Simulation summary

Task: estimate the PBE (216 sites) result for NV⁻ in diamond with cap Ge and back Si at (−1.4, +0.4, +1)% strain.
Answer: D 1845 MHz